r2SCAN+rVV10 with HSE06 band edges gives P-4m2 AlGaAs2(001) [zincblende (100)] on F-43m ZnTe(110) an Ev(AlGaAs2) - Ev(ZnTe) of 0.225 eV and an Ec(AlGaAs2) - Ec(ZnTe) of -0.0593 eV. r2SCAN+rVV10 with HSE06 band edges gives a lanthanum oxyfluoride (001)/cuprous oxide (110) junction, coincidence cell 2 an Ev(LaOF) - Ev(Cu2O) of -2.40 eV and an Ec(LaOF) - Ec(Cu2O) of 2.04 eV.